Calculated properties

Q: What does optB88-vdW//r²SCAN+rVV10 give for the reaction O-H* + Hf(MeCp)2Me(OMe) → O-Hf(MeCp)2(OMe)* + CH4 (Hf(MeCp)2Me(OMe) = methoxo(methyl)bis(methylcyclopentadienyl)hafnium) on amorphous HfO2 film surface with an areal OH density of 6.7/nm² (1.19 nm² cell) (remark: not checked against measurements; one patch of a glass that a learned potential made)?
A: The ΔE, separated reactants → adsorbed products is -2.97 eV, the overall reaction energy, separated reactants to separated products is -2.59 eV and the desorption energy of the gaseous by-product is 0.38 eV.

Task: estimate the RPBE//r²SCAN+rVV10 result for the etch step (*O)2SiF2 + COF2(g) → (*O)SiF3 + *OCOF (COF2 breaking the Si-O back bond) on amorphous SiO2 with 4.1 F per nm² (at the Si that starts bonded to F at 1.56, F at 1.58, O at 1.60 and O at 1.61 Å, whose 1.61 Å bond breaks, 1.45 nm² cell) (remark: not checked against measurements; one patch of a glass that a learned potential made; one site of one small amorphous model; the surface is metastable, as it has a lower form).
Answer: adsorption energy of the pre-reaction complex (negative if exothermic) 0.29 eV, reaction energy ΔE_r (product relative to isolated reactants) 0.55 eV and reaction energy ΔE at the best site identified (product minus isolated reactants) 0.04 eV

Q: What does PW6B95-D3(BJ)//ωB97X-D3(BJ) give for the gas-phase reaction Si(CH3)2(N(CH3)2)2 + Si(OH)(OSiH3)3 → Si(OH)(CH3)2(N(CH3)2) + Si(OSiH3)3(N(CH3)2) (second reactant: a molecular model of a lone silanol; surface modeled: silica) (remark: not checked against measurements)?
A: The singlet TS enthalpy relative to isolated reactants (T = 298 K) is 60.5 kJ mol⁻¹.

Task: estimate the ωB97M-V/C-PCM//B3LYP-D4 result for water-induced Si-C bond scission in the Si(OH)3-CH(SiH3)2 cluster model of SiC or SiCO in aqueous solution (3 further explicit waters, in pure water, an alternative to the lowest path found, direct path with no adduct) (remark: this method missed its lab check).
Answer: ΔG‡ at 25 °C (maximum rise in G from the reactants or any prior minimum) 161.9 kJ mol⁻¹

Q: What does PBEsol ΔSCF on r²SCAN+rVV10 geometries give for a surface O atom (bonded to H and Al, and to Si of the adsorbate; donating an H bond to Cl; 0.5 Å below the adsorbate-free surface's top heavy atom) beside reacted SiMe2Cl2 (split into C2H6ClSi (on O) and Cl (with no bond to the surface)) on am-Al2O3 with a surface OH concentration of 7.2 per nm² (coverage 0.90 per nm²) (remark: its lab check passed, but had no case like this; one small patch, and a learned potential made the glass; the surface is metastable, as it has a lower form; other products may be lower)?
A: The binding energy E_b of the oxygen 1s level with respect to the vacuum level of the surface without adsorbates (calibrated to one measured line) is 538.01 eV and the O 1s binding energy shift relative to the substrate peak is 1.97 eV.

Q: What does RPBE-D3//r²SCAN+rVV10 give for H2O2 on hydroxylated wz-ZnO(10-10) (3.0 terminal OH, 3.0 bridging OH, 3.0 H2O per nm²) (coverage 0.75 per nm², intact) (remark: not checked against measurements)?
A: The ΔE_ads (negative means binding) is -0.68 eV.

Task: estimate the ωB97X-D3(BJ) result for the reactant adduct in the vapor-phase ligand-exchange step MoCl5 + Zn(C2H5)2 → Mo(C2H5)Cl4 + Zn(C2H5)Cl (doublet).
Answer: Mo-Cl internuclear distance for the bond broken in going from reactants to products 2.24 Å, Mo-Cl Mayer bond order (bond broken by the reaction) 1.10, Zn-C internuclear distance for the bond broken in going from reactants to products 1.97 Å, Zn-C Mayer bond order (bond broken by the reaction) 0.96, Mo-C bond distance (bond that forms during the reaction) 4.13 Å and Mayer bond order (MBO) of the Mo–C bond created during the reaction 0.00

Task: estimate the rev-vdW-DF2 result for bond scission in Mo(HCl)NCl4* to give MoNCl4* and HCl* on a β-Mo2N(001) slab terminated by Mo and N atoms (remark: this method puts whole depositions too far uphill).
Answer: ΔE of reaction with adsorbates at infinite separation -0.27 eV

Q: What does CCSD(T)//ωB97X-D3(BJ) give for the Cl-loss channel forming GeH2⁻ in DEA to gaseous GeH2Cl (remark: not checked against measurements)?
A: The 0 K thermochemical threshold energy is 1.90 eV.

Task: estimate the scalar-relativistic ωB97M-V result for an isolated pair of neutral Li and Ta atoms (lowest electronic state found, relative to the separate atoms) (remark: not checked against measurements).
Answer: E_int at R = 0.125 Å 9209.0 eV, E_int at R = 0.15 Å 6575.4 eV, E_int at R = 0.2 Å 3636.2 eV, E_int at R = 0.25 Å 2200.1 eV, E_int at R = 0.3 Å 1431.9 eV and E_int at R = 0.35 Å 978.8 eV

Task: estimate the r2SCAN meta-GGA result for an O vacancy (charge +1; the missing O was bonded to 1 Ga and 3 Zn; nearest metals Ga at 1.7 Å, Zn at 1.9 Å, Zn at 2.5 Å, Zn at 2.7 Å and Ga at 3.2 Å) in a-GaZnO (Ga:Zn = 1:5) (remark: not checked against measurements; a learned potential made the glass; this form is never the stable one in HSE06).
Answer: rms EPR linewidth ΔB_rms (whole pattern, In, Ga and H hyperfine structure) 80.8 mT, rms EPR linewidth ΔB_rms (whole pattern, In, Ga and H hyperfine structure, top-contributing nucleus left out) 1.2 mT and normalized participation ratio of the spin density (~150-atom cell) 0.041

Task: estimate the ωB97M-V/C-PCM//B3LYP-D4 result for the neutral hydrolysis of the Si–H bond of SiGe in aqueous media (cluster model: Si(GeH3)F2–H) (3 further explicit waters, in pure water, associative path) (remark: this method missed its lab check).
Answer: Gibbs energy change ΔG for forming the prereaction complex from the separated reactants at 25 °C 20.4 kJ mol⁻¹, first transition-state Gibbs energy referenced to infinitely separated reactants (silicon–oxygen bond formation and 2 hydrogen transfers, 25 °C) 57.7 kJ mol⁻¹, Gibbs free energy of the intermediate (adduct) relative to the separated reactants at 25 °C 38.1 kJ mol⁻¹, Gibbs free energy of TS2 (Si–H bond cleavage with H transfer) relative to the separated reactants at 25 °C 73.0 kJ mol⁻¹ and free energy of the product complex with respect to the isolated reactants at 25 °C -85.6 kJ mol⁻¹

Task: estimate the rev-vdW-DF2//r²SCAN+rVV10 result for the reaction O-H* + Hf(NMe2)4 → O-Hf(NMe2)3* + HNMe2 (Hf(NMe2)4 = tetrakis(dimethylamido)hafnium) at a full inhibitor layer of aniline (bound by aniline + OH* → C6H6N* + H2O; 2.3 per nm²) on hydroxylated (-111) surface of monoclinic ZrO2, with 4.5 bridging OH groups per nm² (1.33 nm² cell) (remark: not checked against measurements; the top may be a constrained point on the way into the layer).
Answer: transition-state energy relative to the separated reactants -0.50 eV and TS energy on the inhibited surface relative to that on the uninhibited surface, each at its best site 1.38 eV

Task: estimate the DD-PBE0 on HSE06 geometries result for a Ga vacancy neighboring Si on the Ga site in monoclinic IGZO (P2/m) (Ga and Zn ordered in rows, charge -1, spin 1/2, about C1 symmetry, nucleus: In with 6 O at 2.09 to 2.29 Å, 4.83 Å from the atom with the most spin) (remark: this charge is never the stable one; the isotropic part lacks core polarization).
Answer: A_iso(¹¹⁵In) -11.8 MHz and ¹¹⁵In anisotropic HF coupling A_aniso (A∥ = A_iso + 2A_aniso) 0.41 MHz

Q: What does GGA-PBEsol give for grain boundary self-diffusion along the (10-11)[1-210] symmetric tilt boundary in hcp Ti (remark: the same calculation in r2SCAN missed its lab check)?
A: The sum of migration energy along [1-210] and any defect formation energy is 1.59 eV and the sum of migration energy along [10-1-2] and any defect formation energy is 2.46 eV.

Task: estimate the LC-ωPBE-D3(BJ)/SMD//B3LYP-D4 result for the wet-etch step in which aqueous F⁻ breaks the Si-N bond of the SiCN cluster model Si(CH3)3-NHSiH3 (3 further explicit waters, etchant at 1 mol/L, direct path with no adduct) (remark: this method missed its lab check; ωB97M-V's Si-N barriers are far below those from measured etch rates).
Answer: ΔG‡ at 25 °C (maximum rise in G from the reactants or any prior minimum) 110.2 kJ mol⁻¹ and decadic logarithm of the Eyring–Polanyi rate per bond in s⁻¹ at 25 °C with etchant at 1 mol dm⁻³ -6.5

Q: What does B2GP-PLYP-D3(BJ)//ωB97X-D3(BJ) give for gaseous NH (name: imidogen) (remark: not checked against measurements)?
A: The vertical IE is 13.55 eV, the vertical electron affinity is 0.24 eV, the electron affinity E(optimized neutral) − E(optimized anion) is 0.24 eV and the E(neutral) − E(anion) at the anion's equilibrium geometry is 0.24 eV.

Q: What does HSE06 hybrid DFT give for wurtzite-type GaN with zinc substituted on 16.7% and tin on 16.7% of the cation sites (stress-free, one quasi-random Ga32Zn8Sn8N48 cell) (remark: this method missed its lab check)?
A: The calculated E_g (counting any defect levels) is 1.62 eV.

Task: estimate the RPBE on rescaled r²SCAN geometries result for a freestanding [110]-oriented nanowire, 1.01 nm in diameter, of cubic cobalt disilicide (Fm-3m) (24 atoms per repeat, as Co8Si16) (remark: this method missed its lab check on elements' work functions; run without spin, though it may be magnetic).
Answer: Φ 4.60 eV

Task: estimate the r²SCAN+rVV10 result for a single Ru adatom at a B step (with a triangular microfacet) of Cu(111) (remark: the adatom is metastable, as it's lower once it enters or rearranges the surface).
Answer: distance to the closest Cu atom at the foot of the step 2.46 Å, q_Bader at the step foot 0.02 e and size of the Hirshfeld local spin moment at the step foot 2.32 μ_B

Q: What does r2SCAN meta-GGA give for the Mo interstitial in rutile titanium dioxide (P42/mnm) (remark: the spin is unsure; a lower state may be missing; the guest may have taken a host atom's site)?
A: The unpaired electron count at charge +5 is 1.

Q: What does r²SCAN-D4//ωB97X-D3(BJ) give for the gas-phase dissociative ionization e⁻ + C2H3F → CH2=CF + H⁺ + 2 e⁻ (parent molecule: fluoroethylene)?
A: The 0 K thermochemical threshold energy is 18.14 eV.

Task: estimate the TASK result for a Ge dangling bond (backed by three Si) near the interface of SiO2 on relaxed Si0.75Ge0.25(001) (0.6 Å into the Si0.75Ge0.25 from interface 2) (remark: one site in one model; the same calculation in HSE06 failed its lab check on Si and SiC).
Answer: ε(0/-1) − E_VBM, Si0.75Ge0.25 0.09 eV

Q: What does rev-vdW-DF2 give for the reaction SiCl2CH2CHCH2* → CH2CHCH2* + SiCl2* on Ni/Si-terminated NiSi(111) (remark: this method missed its lab check; the saddle has no imaginary mode on a rigid slab)?
A: The activation energy from the adsorbed reactant is 1.41 eV.